Calculated properties

Ni2SbO5 (I41/amd) by PBE+U => maximum local spin moment 1.690 μB
Ti3GeO4 (Imm2) by DFT (PBEsol) => atomic volume 10.6 Å3/atom
B1 indium arsenide by DFT (r2SCAN) => DOS within ~0.2 eV of EF 0.538 states/eV per atom, mean Fermi speed 7.989 10⁵ m/s, ΔE relative to the WZ phase 226.3 meV/atom
CdZn2O3 (P63mc), +2.4% uniaxial strain along [0001] by PET-OMAD-S (machine-learned potential) (remark: without LO-TO splitting) => highest-frequency Γ mode without LO–TO splitting 564 cm⁻¹
TiCo (Pm-3m, No. 221) by DFT (PBEsol) => magnetization M 0.34 μB/atom
KCrGeO4 (P213, No. 198) by PBE+U => maximum local spin moment 2.850 μB
CdZnS2 (R3m, No. 160) by DFT (PBEsol) => elastic modulus C33 123.2 GPa, elastic modulus C44 20.94 GPa, Poisson's ratio (Hill) 0.342, longitudinal sound velocity vl (polycrystalline) 4.666 km/s, vt (polycrystal) 2.288 km/s, Debye temperature derived from elastic moduli 273.3 K
C7Si5 (Cm, No. 8) by r2SCAN+rVV10 => DOS within ~0.4 eV of EF 0.076 states/eV per atom
CuInI4 (R-3m, No. 166), -1.5% biaxial strain in the (0001) plane by PBE+D3(BJ) => strain component in the direction normal to (0001) 1.329 %
Mg2Cd2ZnHgTe6 (C2), +1% biaxial strain in the (100) plane, other dimensions held by PBE+D3(BJ) => theoretical direct band gap 0.724 eV
Ga3P2N (Cmc21, No. 36), +2.4% uniaxial strain along [001] by MACE-MPA-0 (machine-learned potential) => atomic volume 17.6 Å3/atom
CsAgFCl (P4/mmm) by GW (G₀W₀@PBEsol) => theoretical direct band gap 2.954 eV